Simulation summary

Calculations on orthorhombic Ba2CaO3 (Immm) with rigid-ion Morse (force field) yield a V/N of 18.2 Å³/atom. Calculations on orthorhombic Cu2O3Sr (Cmmm) with vdW-DF-cx yield a density of electronic states g(E) within roughly 0.4 eV on either side of the Fermi level of 0.304 states/eV per atom. Calculations on rhombohedral CoNiSi3Ta (R3m) with r²SCAN yield a density of electronic states g(E) within roughly 0.2 eV on either side of the Fermi level of 0.169 states/eV per atom. Calculations on orthorhombic LaNi3Zn2 (Cmcm) with MACE-MPA-0 (machine-learned potential) yield a V/N of 16.7 Å³/atom. With r²SCAN, we obtain for a neutral native Ba interstitial (Ba_i) in cubic Ba4Pd3 (I-43d) (28-atom cell, Ba-rich) a formation enthalpy of 1.91 eV. Calculations on Ga-site Sn (SnGa) (site 1 of 3) in orthorhombic As2Ga5InP4 (C222) (1 in 10) with LDA (remark: doubtful: it includes the strain energy of another functional's geometry) yield a substitution energy E_sub of 1.39 eV. Calculations on hexagonal BaInPt2 (P6_3/mmc) with GGA-PBEsol yield a bulk modulus B0 of 62 GPa. Calculations on a neutral missing Zn atom (VZn) (site 1 of 3) in rhombohedral ordered Mg1.5Zn1.5La (R3m) (32-atom cell) with GGA-PBEsol yield a density of electronic states g(E) within roughly 0.4 eV on either side of the Fermi level of 0.487 states/eV per atom. With r²SCAN, we obtain for the (100) surface plane of monoclinic CCl2Eu2N2 (C2/m) (9.4 Å film) a surface energy γ of 0.78 J/m². Calculations on a neutral native Ni interstitial (Ni_i) in rhombohedral Ga8MgNi6 (R-3) (30-atom cell) with LDA yield a density of electronic states g(E) within roughly 0.4 eV on either side of the Fermi level of 0.361 states/eV per atom. With MS0, we obtain for a neutral missing F atom (VF) in cubic BaF6Si (Fm-3m) (32-atom cell) a total magnetization of the cell of 1 μB and a highest spin magnetic moment among all atomic sites of 0.192 μB. Calculations on a neutral Mo antisite on the Zr site (MoZr) (8-fold site) in tetragonal MoRh2Zr3 (P4/mmm) (24-atom cell, from the pure elements) with MS-PBEl (remark: doubtful: it includes the strain energy of another functional's geometry) yield a formation enthalpy of 2.86 eV. With WC, we obtain for the (11-20) surface plane of hexagonal AgBa2LiP2 (P-6m2) (8.9 Å film) an electron affinity of 2.40 eV. With GGA-PBEsol, we obtain for Rh substituting for W in Ba3W2O9 (R-3c) (1 in 4) a total magnetization of the cell of 3 μB and a highest spin magnetic moment among all atomic sites of 1.020 μB. Calculations on MgBeC2N4 (C222) with HSE (remark: doubtful: it includes the strain energy of another functional's geometry) yield a ΔH_mix relative to BeCN2 (I-4m2) and MgCN2 (I-4m2) of -0.793 meV atom⁻¹. Calculations on La-site Ce (CeLa) (site 2 of 2) in rhombohedral CaLa2O6Zr (R3) (1 in 6) with TASK yield a total magnetization of the cell of 1 μB and a highest spin magnetic moment among all atomic sites of 0.986 μB. With GGA-PBEsol, we obtain for Hf3Co (Cmcm) a formation energy per atom of -0.23 eV per atom. Calculations on Si-site Al (AlSi) (site 4 of 5) in monoclinic C8Si5Ta3 (Pm) (1 in 10) with optB88-vdW yield a density of electronic states g(E) within roughly 0.4 eV on either side of the Fermi level of 0.364 states/eV per atom. With r²SCAN, we obtain for orthorhombic CPZr3 (Cmcm) a density of electronic states g(E) within roughly 0.2 eV on either side of the Fermi level of 0.386 states/eV per atom. Calculations on a neutral missing Co atom (VCo) (site 5 of 5) in orthorhombic Co5RuTaTi (Pmm2) (32-atom cell) with r²SCAN yield an average nearest-neighbor outward relaxation at the defect site of -0.037 Å and a maximum change in position of a host atom of 0.114 Å. Calculations on cubic BiLaNi (F-43m) with GGA-PBEsol yield a calculated bandgap energy of 0.39 eV. With GGA-PBEsol, we obtain for orthorhombic Ni2Pt2Rh3 (Cmcm) an average distance d_avg from Pt to the 12 nearest atoms of 2.652 Å. With r2SCAN+SOC, we obtain for rhombohedral Nb6Ru7 (R-3m) (remark: doubtful: it includes the strain energy of another functional's geometry) a formation energy per atom of -0.16 eV per atom. With r2SCAN+rVV10, we obtain for the (100) surface plane of tetragonal B2CaCo2N (I4/mmm) (6.9 Å film) a calculated bandgap energy of 0.00 eV. Calculations on the (100) surface plane of α-O5V2 (Pmmn) (3.5 Å film) with HSE yield an ionization energy of 9.15 eV. With r²SCAN, we obtain for Ti3Si5C8 (R3m) a calculated widest DOS gap near the Fermi level EF of 1.112 eV and a calculated energy of the lowest unoccupied state relative to the highest occupied state of 1.112 eV. Calculations on a neutral missing Ga atom (VGa) (site 2 of 2) in tetragonal ordered Ba0.5Sr0.5GaAl (P4mm) (24-atom cell, from the pure elements) with LDA (remark: doubtful: it includes the strain energy of another functional's geometry) yield a formation enthalpy of 1.82 eV. With r²SCAN, we obtain for a neutral missing O atom (VO) (6-fold site) in tetragonal BaO6Ta2 (P4/mmm) (36-atom cell) (remark: doubtful: the moment doesn't fit the electron count, so bands are partly filled on this k-mesh) a total magnetization of the cell of 1.511 μB and a highest spin magnetic moment among all atomic sites of 0.054 μB. With r²SCAN, we obtain for orthorhombic ordered CsRu2As0.5P1.5 (Amm2) a mass density of 5.953 g/cm3, an average nearest-neighbour interatomic distance of 2.581 Å, a length of lattice vector a of 5.738 Å, a unit cell dimension b of 5.736 Å, a cell parameter along the c axis of 14.20 Å and an average distance d_avg from As to the 4 nearest atoms of 2.423 Å. Calculations on tetragonal AsNdOZn (P4/nmm) with PBEsol+SOC yield a total magnetic moment per atom of 0.74 Bohr magnetons per atom. Calculations on a (001) film of AlW (about 12 Å thick ({100} on the underlying cubic axes), with Cu for the outermost Al) with HSE yield a density of electronic states g(E) within roughly 0.2 eV on either side of the Fermi level of 0.764 states/eV per atom. With r²SCAN, we obtain for Sb-site Nb (NbSb) in orthorhombic CuSSb (Pnma) (1 in 8) a length of lattice vector a of 11.94 Å, a unit cell dimension b of 3.996 Å, a cell parameter along the c axis of 5.497 Å, an average bond length at the dopant site (4 nearest neighbors) of 2.678 Å and a lattice volume change on a per-atom basis of -2.834 %.